First-principles data

In2GaAl2N5 in I-4m2, neutral Al vacancy, 50-atom cell, from the pure elements | HSE06 (remark: doubtful: it includes the strain energy of another functional's geometry) | formation energy: 9.38 eV
Sr3VSi2O8 in P-3m1, neutral Sr vacancy (23-fold site), 42-atom cell, from the pure elements | r2SCAN+D3(BJ) (remark: doubtful: it includes the strain energy of another functional's geometry) | formation energy: 3.78 eV
Ba2Bi4CaPd3 in P-4m2, neutral vacant Bi site (site 3 of 3), 30-atom cell, from the pure elements | MACE-MPA-0 (machine-learned potential) | formation energy: 1.50 eV
O12ScSr4Ti3 in Im-3m, neutral Sr-on-Ti antisite, 40-atom cell, from the pure elements | optPBE-vdW (remark: doubtful: it includes the strain energy of another functional's geometry) | formation energy: 10.80 eV
TlSe-type KInS2 in I4/mcm, neutral K vacancy, 32-atom cell, from the pure elements | LDA (remark: doubtful: it includes the strain energy of another functional's geometry) | formation energy: 3.74 eV
Mg2Rh2Si in P4/mbm, neutral Rh vacancy, 40-atom cell, from the pure elements | HSE06 (remark: doubtful: it includes the strain energy of another functional's geometry) | formation energy: 2.52 eV
Ge2Ni3Si2Zr in Pm, neutral vacant Ge site (10-fold site), 32-atom cell, from the pure elements | PBEsol | formation energy: 0.67 eV
Ge2RhSiSr in I4mm, neutral Si-on-Ge antisite, 25-atom cell, from the pure elements | MACE-MPA-0 (machine-learned potential) | formation energy: -0.09 eV